{"compound": "a parallel bilayer of CdI2-type ZnBr2 on PtSe2 midway between AbC AbC and AbC BcA stacking", "system": "sites lettered from the bottom, anions in capitals, strained to a common lattice", "method": "r2SCAN+rVV10", "remark": "not checked against measurements", "total energy referenced to the AbC AbC stacking order [meV per unit cell]": 11.24, "interlayer separation measured between the facing planes of atoms [Å]": 3.352, "electrostatic potential step Δφ across the slab (vacuum above minus below) [mV]": 161.1}
{"compound": "vertically stacked bilayer of SnSSe over ZrSe2 (SnSSe ordered S-Sn-Se from below) in AbC BcA stacking", "system": "sites lettered from the bottom, anions in capitals, strained to a common lattice", "method": "rev-vdW-DF2", "remark": "not checked against measurements; rough, as the gap is nearly or fully closed; sensitive to the choice of valence shells", "total energy referenced to the AbC AbC stacking order [meV per unit cell]": 28.45, "interlayer separation measured between the facing planes of atoms [Å]": 3.040}
{"compound": "a bilayer of PtSSe (S-Pt-Se from the bottom) on HfS2 midway between AbC AbC and AbC BcA stacking", "system": "sites lettered from the bottom, anions in capitals, strained to a common lattice", "method": "LDA", "remark": "not checked against measurements", "total energy referenced to the AbC AbC stacking order [meV per unit cell]": 42.78, "interlayer separation measured between the facing planes of atoms [Å]": 2.897, "electrostatic potential step Δφ across the slab (vacuum above minus below) [mV]": 634.8}
{"compound": "bilayer of SnSSe (S-Sn-Se from the bottom) on PtSe2 in AbC CaB stacking", "system": "sites lettered from the bottom, anions in capitals, strained to a common lattice", "method": "optB86b-vdW", "remark": "not checked against measurements; sensitive to the choice of valence shells", "total energy referenced to the AbC AbC stacking order [meV per unit cell]": 116.16, "interlayer separation measured between the facing planes of atoms [Å]": 3.686}
{"compound": "parallel heterobilayer of MgCl2 on PtS2 with AbC BcA stacking", "system": "sites lettered from the bottom, anions in capitals, strained to a common lattice", "method": "HSE06-D3(BJ) on r2SCAN+rVV10 geometries", "remark": "not checked against measurements; sensitive to the layer spacing, which this method didn't relax", "total energy referenced to the AbC AbC stacking order [meV per unit cell]": 3.93}